First-principles data

crystal; system; theory; remark; enthalpy of mixing from the two-dimensional end members BiSc3Se2Te4 and BiSc3Se2S4 of the same structure type [meV atom⁻¹]
BiSc3Se2Te2S2; two-dimensional structure; PBE+SOC; doubtful: it includes the strain energy of another functional's geometry; 14.63
BiSc3Se2Te3S; sheet; PBEsol0; doubtful: it includes the strain energy of another functional's geometry; -18.13